First-principles data

With r²SCAN, we obtain for Sr3S2Se (space group P-3m1) a hole eff. mass (directional harmonic avg.) of 0.591 m0.
Calculations on Na2BaSrAs2 (space group P-4m2) with r²SCAN yield a hole eff. mass (directional harmonic avg.) of 1.170 m0.
Calculations on CsGaBr3 (space group C2/m) with r²SCAN yield a hole eff. mass (directional harmonic avg.) of 2.310 m0.
With r2SCAN+D3(BJ)-ATM, we obtain for Rb5KSOTe (space group P4mm) (remark: doubtful) a hole eff. mass (directional harmonic avg.) of 2.525 m0.